r²SCAN run on missing O atom with H added, near the boundary of amorphous HfO2 on amorphous SiO2, at a depth of 2.7 Å in amorphous HfO2 from interface 1 (remark: one site in one model; includes a wider rearrangement of the stack; a lower structure may be missing; not checked against measurements) finished: passivation reaction energy at the midgap Fermi level of amorphous HfO2, chemical potential set by H2 molecules (negative if exothermic) = -0.23 eV
HSE06 on r²SCAN geometries run on amorphous indium gallium zinc oxide with an atomic ratio of In:Ga:Zn = 1:4:1, O atom (bonded to 2 In and 1 Ga; 3.54 Å from the defect) at an O vacancy holding one H (charge -1; as H on metal; the missing O was bonded to 1 In, 1 Ga and 1 Zn; nearest metals Ga at 1.5 Å, In at 1.8 Å, Zn at 2.3 Å, In at 3.4 Å and Ga at 3.6 Å) (remark: such values missed their lab check; a learned potential made the glass; metals trap two of the electrons, and in HSE06 such forms are almost never as stable as charge +1) finished: ¹⁷O quadrupolar coupling constant C_Q = 6.48 MHz
r²SCAN run on Y on Nb's site in amorphous NbN, mean over sites (remark: a learned potential made the glass) finished: Y Bader charge = 1.75 e, volume of the Bader basin of Y = 12.4 Å^3, μ(Y) = 0 Bohr magnetons, nearest-neighbor distance of Y = 2.27 Å
r²SCAN run on polar Pca2₁ Hf0.5Zr0.5O2 with cation-site fractions of 6.25% Zn and 6.25% W, no applied stress, one SQS realization with cell contents Hf14Zr14Zn2W2O64 (remark: not checked against measurements) finished: cell length a = 5.263 Å, cell parameter b = 5.029 Å, lattice constant c = 5.067 Å
r²SCAN+rVV10 run on GaN(000-1) surface with hydrogen adatoms, reaction SiH2(g) + H* → SiH3* (insertion in a surface bond) at a surface N atom, H on 3 of every 4 surface atoms, 1.05 nm² slab cell (remark: a structure isn't fully relaxed) finished: ZPE correction to the transition state energy, referenced to the separated reactants = -0.04 eV, zero-point energy correction to the adsorption energy before reaction = 0.13 eV, change in the product's energy relative to the separated reactants on including ZPE = 0.09 eV
PBEsol on HSE06 geometries run on IGZO (InGaZnO4) (P2/m), N_{i}, Ga and Zn ordered in rows, charge 0, spin 1/2, about Cs symmetry, nucleus: In with 5 O at 2.16 to 2.19 Å and 1 N at 2.18 Å, 2.18 Å from the atom with the most spin finished: CQ(¹¹⁵In) = 122 MHz, local spin population from Voronoi analysis = -0.002 electrons
r²SCAN+rVV10//rev-vdW-DF2 run on solid Cd(C8H18O4)(hfac)2 (C8H18O4 has SMILES COCCOCCOCCOC), molecular crystal (Pna21, 4 f.u. per primitive cell) (remark: the same calculation in rev-vdW-DF2 missed its lab check on differences between like compounds) finished: E_sub (no ZPE or thermal corrections) = 156.5 kJ mol⁻¹, sublimation enthalpy ΔH_sub at 298 K = 150.8 kJ mol⁻¹
HSE06-D3(BJ)//r²SCAN+rVV10 run on CuI(110), reaction Cu(PMe3)* + PMe3(g) → Cu(PMe3)2* at a top Cu atom (originally bonded to 3 I), 1.52 nm² cell (remark: not checked against measurements; includes a rearrangement of the surface) finished: energy of reaction for ligand uptake = -0.99 eV
HISS run on In dangling bond with two As and one O back bonds near the interface between Al2O3 and In-terminated InAs(001), 0.7 Å into the InAs from interface 2, the lower cation-terminated (001) face of InAs against Al2O3, total charge +1, reaction: In-H + H in a bond of the channel → bare In + H2 (remark: one path at one site in one model; not checked against measurements) finished: forward reaction barrier = 0.84 eV, energy of the transition state relative to the final state = 1.61 eV, energy of reaction (final minus initial state) = -0.76 eV
B3LYP-D4/C-PCM run on second transition state for cleavage of the Si–O bond in the SiO2 cluster model Si(OH)F2-OSi(OH)3 by H2F3⁻ in water, 3 further explicit waters, etchant at 1 mol/L, associative path; at this point: H transfer finished: internuclear distance of the scissile Si–O bond to the leaving group = 1.633 Å, imaginary frequency (absolute value) = 538 cm⁻¹
r²SCAN run on excess oxygen atom in a-Ti35Al15N50, in one cell, at the highest saddle of the easiest endless path, with nearby atoms Al 1.75, Al 1.81, Al 1.93, Al 2.18 Å away (remark: a learned potential made the glass) finished: Bader effective charge of O = -1.69 e, approximate partial volume of O = 9.3 Å^3, largest displacement of any host atom (here N) = 0.89 Å
RPBE//rev-vdW-DF2 run on reaction H2* → 2 H* on I-precovered (4.9 nm⁻²), Al/Rh-terminated RhAl(110), A = 1.01 nm² (remark: not checked against measurements) finished: ΔEr (each adsorbed species calculated separately) = -0.48 eV
HSE run on beta-gallium oxide, N_{O}-S_{O} associate, charge 0, spin 1/2, on the O site with 3 Ga at a mean 1.91 Å and the O site with 3 Ga at a mean 1.87 Å, about C1 symmetry, nucleus: O with 3 Ga at 1.85 to 1.97 Å, 2.64 Å from the atom with the most spin (remark: this charge is never the stable one) finished: Fermi contact hyperfine coupling a_iso of ¹⁷O = -22.2 MHz, electron–nuclear dipolar coupling constant T for ¹⁷O (A∥ = A_iso + 2T) = -10.4 MHz, electric quadrupole interaction constant eQV_zz/h of O-17 = 5.48 MHz, asymmetry parameter η = 0.05, local spin population from Voronoi analysis = 0.058 electrons, atomic s spin population ρs (PAW sphere) = 0.003 electrons
optB88-vdW on rev-vdW-DF2 geometries run on bare (10-10) surface of AlN, ordered monolayer of the carboxylic acid C12H24O3 (R-COOH → RCOO* + H*, R = 11-hydroxyundecyl, H* on a surface anion), 2-molecule cell, 4.32 molecules/nm² (remark: not checked against measurements) finished: ΔE_rxn per molecule (vs uncoated surface + gas, negative if favourable) = -5.51 eV
RPBE run on fcc Rh Σ11 (113)[1-10] symmetric tilt grain boundary containing Ge solute, Γ = 1/0.84 atoms/nm² (remark: only its sign in r2SCAN was checked against measurements) finished: ΔW_sep per solute atom (Rice-Wang), as-cleaved solute site, negative for embrittlement = -0.87 eV
harmonic transition-state theory on RPBE//rev-vdW-DF2 run on reaction Ti(CH3)2Cp2* → Ti(CH3)Cp2* + CH3* on Si/Ti-terminated Ti5Si3(0001) (remark: the program warned about an electronic state; an adsorbate's ring lies on the surface, and has nearly left its metal) finished: log10(k_rev/s⁻¹) at 300 °C, per site at unit coverages = -14.0